Within r²SCAN, silicon solute at the Σ5 (210)[001] coincidence-site-lattice symmetric tilt boundary in bcc tungsten (substituting for W 0.3 Å from the boundary plane, one solute atom per 0.90 nm²) (remark: this method missed its lab check) is found to have an energy of the segregated solute minus that of the solute on a substitutional site in bulk W of -2.20 eV.